| crystal | symmetry | system | method | remark | result |
|---|---|---|---|---|---|
| bulk AlF3 | R-3c | etch reaction AlF3(s) + 2 C2H6(g) → AlF(C2H5)2(g) + 2 HF(g) | HSE06-D3(BJ)//r2SCAN+rVV10 | only r2SCAN+rVV10 has a lab check's verdict | overall reaction energy per atom removed 6.88 eV |
| hydroxyl-covered monoclinic ZrO₂(1̄11) with a bridging OH density of 4.5 × 10¹⁴ cm⁻² | - | F atom (in C2F3O2; bonded to C, and to Zr of the surface) of reacted CF3COOH (split into C2F3O2 (on Zr) and H (on O)), adsorbed at an areal density of 0.75/nm² | r2SCAN ΔSCF on r2SCAN+rVV10 geometries | not checked against measurements; other products may be lower | core-level F 1s binding-energy shift (relative to F bonded to C in gaseous CF3COOH) -1.42 eV; initial-state part of the F 1s shift (relative to F bonded to C in gaseous CF3COOH) 0.26 eV; final-state (screening) part of the F 1s shift (relative to F bonded to C in gaseous CF3COOH) -1.68 eV |
| MgO | - | N_O-V_Mg pair, most favourable atomic arrangement for each defect charge | HSE | the supercell may bias an open shell's anisotropy; not checked against measurements | change in formation energy at a hydrostatic volume change of -1.5% (charge -2, Fermi level at the valence band top) 111 meV; change in formation energy at a hydrostatic volume change of +1.5% (charge -2, Fermi level at the valence band top) -115 meV; change in formation energy at -2% biaxial strain in the (001) plane in the most favourable orientation (charge -2, Fermi level at the valence band top) 43 meV; change in formation energy at +2% biaxial strain in the (001) plane in the most favourable orientation (charge -2, Fermi level at the valence band top) -334 meV; change in formation energy at -1% strain under uniaxial stress along [110] in the most favourable orientation (charge -2, Fermi level at the valence band top) -28 meV; change in formation energy at +1% strain under uniaxial stress along [110] in the most favourable orientation (charge -2, Fermi level at the valence band top) -154 meV |
| anatase cell of 8 TiO₂ units with 6 of its titanium atoms replaced by germanium | - | one quasi-random structure, cell and atomic positions fully optimized | DFT-LDA | the same calculation in r2SCAN+rVV10 missed its lab check; these methods wrongly put other TiO2 phases below rutile | energy relative to the rutile phase 152.8 meV per formula unit |
| amorphous Ta₂O₅ surface bearing 4.7 OH groups per nm² | - | tetrakis(dimethylamido)hafnium adsorbed on a full inhibitor layer of acetylacetone (enol) (bound by Hacac + OH* → C5H7O2* + H2O; 3.1 per nm²), less one molecule per cell,, surface cell area 1.27 nm², p = 10 Pa | transition-state theory on r2SCAN+rVV10 | not checked against measurements; one patch of a glass that a learned potential made; the slab has a lower form; with estimated vibrations | log10 of the equilibrium fractional coverage by the intact molecule, ignoring reactions (250 °C) -14.5 |
| NH₂/H-terminated AlN(101̄0) (one NH₂ on each surface Al, one H on each surface N) | - | band of the C-H stretch of CH2 bonded to C and N (the 2nd highest in wavenumber of 3 such; one mode per cell) at the reacting site after the step N-H* + Hf(NEtMe)4 → N-Hf(NEtMe)3* + HNEtMe, 0.9 nm² supercell | GGA-PBEsol | the product may have lower forms | mean length of the stretching bonds 1.111 Å |
| bare Cu(111) versus amorphous SiO2 with 4.1 OH per nm² | - | initial uptake of pentakis(dimethylamido)tantalum after the inhibitor acetic acid (100 Pa; a full layer wherever it stays), precursor at 10 Pa | transition-state theory on r2SCAN+rVV10 (no better than guessing on published processes) | this method missed its lab check on sticking probabilities; first steps on ideal surfaces, not a film's selectivity; one patch of a glass that a learned potential made; the slab has a lower form; this approach missed its lab check on selectivity; uptake on Cu(111) is rough | log10 of the uptake rate on Cu(111) over that on SiO2 (150 °C) -11.4; log10 of the uptake rate on Cu(111) over that on SiO2 (250 °C) -8.6 |
| bare ruthenium(0001) | - | reaction C3H7ClSi* → C3H7* + ClSi* at a full inhibitor layer of trichloro(propyl)silane (bound by Si(nPr)Cl3 → SiC3H7Cl* + 2 Cl*; 1.3 per nm²), 1.57 nm² surface unit cell | optB88-vdW//r2SCAN+rVV10 | r2SCAN+rVV10 missed its lab check on layers' densities and losses; the products may lie far above their lowest places | reaction energy (to the adsorbed products) 0.35 eV |
| gas-phase reaction GeCl2 → GeCl + Cl | - | - | a collision-limit estimate on r2SCAN-D4//PBE0-D3(BJ) | not checked against measurements | log10 of an upper bound on the high-pressure rate constant in s⁻¹ (200 °C) -28.3; log10 of an upper bound on the high-pressure rate constant in s⁻¹ (300 °C) -20.6; log10 of an upper bound on the high-pressure rate constant in s⁻¹ (400 °C) -15.2 |
| Ta(Hf) substitutional point defect at the 180° domain wall with (010) wall plane in FE orthorhombic Pca2_1 Hf₀.₅Zr₀.₅O₂ | - | with tetragonal displacements inverted across the wall and no slip of the polar layers, giving local Pbca order, alternating cation planes normal to c, charge state +1, defect occupying (0, 0, 0) in reduced coordinates of the nonpolar parent, 53 Å² of wall per defect | r2SCAN+rVV10 | not checked against measurements; uncorrected for its images' field, which can attract the wall | binding energy to the wall (positive if they attract) -0.004 eV; size of its energy difference between the two domains 0.000 eV |
| bare ruthenium(0001) versus amorphous Ta₂O₅, OH coverage 4.7 nm⁻² | - | initial uptake of bis(ethylcyclopentadienyl)ruthenium after the inhibitor aniline (100 Pa; a full layer wherever it stays), precursor partial pressure 10 Pa | transition-state theory on rev-vdW-DF2//r2SCAN+rVV10 (no better than guessing on published processes) | this method missed its lab check on sticking probabilities; first steps on ideal surfaces, not a film's selectivity; one patch of a glass that a learned potential made; the slab has a lower form; this approach missed its lab check on selectivity; uptake on Ru(0001) may be too high; uptake on Ta2O5 is rough | log10 of the uptake rate on Ru(0001) over that on Ta2O5 (150 °C) 45.0; log10 of the uptake rate on Ru(0001) over that on Ta2O5 (250 °C) 37.6; log10 of the uptake rate on Ru(0001) over that on Ta2O5 (350 °C) 32.4 |
| Sn on Ti's site in amorphous Ti42Si8N50 | - | mean over sites | RPBE on r2SCAN geometries | not checked against measurements; a learned potential made the glass | substitution energy (against bulk Sn and bulk Ti) 4.22 eV |